First-principles data

[r2SCAN+rVV10//rev-vdW-DF2] surface reaction Ru(C2H5)(CO)_ads → Ru(C2H5)_ads + CO_ads over Ru(10-11) (remark: the same calculation in rev-vdW-DF2 missed its lab check): forward activation barrier from the adsorbed reactant = 0.11 eV